formula & space group & system & functional & result \\
\hline
(1 0 0)-oriented RuB surface & Immm & 5.8 Å thick & r2SCAN & density of states within about 0.2 eV of the Fermi level 0.494 states/eV per atom \\
Hf3Pd3Zn2 & P63/mcm & nickel incorporated on the zinc sublattice (NiZn), site fraction 1/8 & HSE06 & substitution energy 0.77 eV \\